DFT results

a-Al₂O₃ with an OH site density of 7.2 sites/nm², WOCl4 adsorbed, 1.11 nm² supercell, gas pressure 10 Pa by transition-state theory on optB88-vdW//r2SCAN+rVV10 (remark: not checked against measurements; includes a surface proton's move; one patch of a glass that a learned potential made; the slab has a lower form) -> log10 of the fractional coverage of physisorbed or chemisorbed intact molecules in equilibrium with the gas at 250 °C, not counting reactions -0.1
[ZrCl₅(H₂O)]− in water, octahedral structure, 2S + 1 = 1 by ωB97M-V/SMD//B3LYP-D4 with 12 explicit outer waters -> Σq_IAO(outer H2O) 0.05 e
β-Si₃N₄, interstitial Ta atom (Taᵢ), charge 0, spin 1/2, about S6 symmetry, nucleus: Si with 4 N at 1.73 to 1.74 Å, 5.76 Å from the atom with the most spin, mean of 6 alike by PBEsol on HSE06 geometries -> Voronoi atomic spin population ρ 0.000 electrons
quartz (SiO₂) [P3₂21, no. 154], interstitial Li atom (Liᵢ), defect charge of +1 by DFT (r2SCAN) -> O Bader charge averaged over 4 atoms located 2.0 Å from the center of the defect -1.63 e, Si Bader charge averaged over 2 atoms located 2.6 Å from the center of the defect 3.23 e, Si Bader charge averaged over 2 atoms located 2.9 Å from the center of the defect 3.23 e, O Bader charge averaged over 2 atoms located 3.0 Å from the center of the defect -1.62 e, Si Bader charge averaged over 2 atoms located 3.2 Å from the center of the defect 3.23 e, O Bader charge averaged over 3 atoms located 3.4 Å from the center of the defect -1.62 e